Calculated properties

When ThRu2Ge2 in I4/mmm, tetragonal is calculated with DFT (r2SCAN), the real relative permittivity (n² − k²) at 633 nm is 10 and the imaginary part of the dielectric function at 633 nm is 17.
When hexagonal CsCdCl3 is calculated with r2SCAN+rVV10, the electron mass m* in the basal (ab) plane is 0.32 mₑ and the me* along c is 1.2 mₑ.
When Na4PaPu3S8 in R-3m, rhombohedral is calculated with DFT (r2SCAN), the net spin moment is 1.1 μ_B/atom.
We ran DFT (r2SCAN) on Na2TcF6 in P-3m1 and found that its main component Vzz of the EFG tensor at Na is -0.38 ×10²¹ V/m², its η of the EFG at Na is 0.00, its absolute value of the nuclear quadrupole coupling constant of sodium is 0.949 MHz, its highest Na NQR frequency is 0.475 MHz, its main component Vzz of the EFG tensor at Tc is 2.37 ×10²¹ V/m² and its η of the EFG at Tc is 0.00.
When Hf2Pd3In in Cmmm, orthorhombic is calculated with DFT (r2SCAN), the hyperbolic spectral bandwidth Δ(ħω) is 0.00 eV and the average interband ε₂ between 800 and 2500 nm is 38.
When Sc4SnSiC2 in P-6m2 is calculated with DFT (r2SCAN), the visible light transmittance of a 10 nm film is 31 %, the hyperbolic spectral bandwidth Δ(ħω) is 0.35 eV and the average interband ε₂ between 800 and 2500 nm is 11.
We ran DFT (r2SCAN) on Na4Ga3Ge3O12Br in P-43n, cubic and found that its B/G is 2.76, its speed of sound (longitudinal) is 4.97 km s⁻¹, its sound velocity vT (shear mode) is 2.45 km s⁻¹, its mean sound velocity vm is 2.75 km s⁻¹, its Debye temperature (ΘD) is 320 K and its amorphous limit of the lattice thermal conductivity is 0.84 W/(m K).
We ran DFT (r2SCAN) on In(NO3)3 in Cc and found that its electron effective mass m* is 13.00 mₑ.
We ran r2SCAN+U on Li3CuNi2O6 in C2/m, monoclinic and found that its ΔEf is -1.4 eV/atom.
We ran r2SCAN+U on PbFeCr2F8 in P-1, triclinic and found that its energy above the convex hull is 93 meV atom⁻¹, its crystallographic density Dx is 5.13 g/cm3 and its formation energy per atom including spin-orbit coupling is -2.561 eV/atom.
When Mn3Ni12Sn in P4/mmm, tetragonal is calculated with DFT (r2SCAN), the magnetic polarization J is 1.10 T and the spin polarization of the density of states at the Fermi level is -27 %.
We ran DFT (r2SCAN) on Y4PTeS2 in P2/m, monoclinic and found that its Y 4d contribution to N(EF) in states per eV per Y atom is 0.60, its P 3p contribution to N(EF) in states per eV per P atom is 0.067, its Te 5s contribution to N(EF) in states per eV per Te atom is 0.003, its Te 5p contribution to N(EF) in states per eV per Te atom is 0.095 and its S 3p contribution to N(EF) in states per eV per S atom is 0.057.
We ran DFT (r2SCAN) on Co2PS3 in P2_1, monoclinic and found that its mean atomic volume is 14 Å3/atom.
When Mg3Ir5Si2 in P4/mbm is calculated with DFT (r2SCAN), the plasma frequency ωp is 3.84 eV, the r.m.s. Fermi speed is 5.74 ×10⁵ m/s, the interconnect figure of merit ρλ is 20.8 ×10⁻¹⁶ Ω m², the lowest free-carrier plasma energy is 2.99 eV, the plasma frequency along the direction where it is highest is 5.14 eV and the ρλ along the most favorable axis is 11.3 ×10⁻¹⁶ Ω m².
We ran DFT (r2SCAN) on NaLiIrF6 in P-31c, trigonal and found that its calculated band gap is 0.5 eV.
We ran DFT (r2SCAN) on Ni2AlSi in P2_1, monoclinic and found that its n(Ni 3d) per atom summed over filled states is 8.9, its EF-referenced center of mass of the occupied Ni 3d partial DOS is -2.89 eV, its n(Al 3p) per atom summed over filled states is 2.4, its EF-referenced center of mass of the occupied Al 3p partial DOS is -5.18 eV, its n(Si 3p) per atom summed over filled states is 3.0 and its EF-referenced center of mass of the occupied Si 3p partial DOS is -5.31 eV.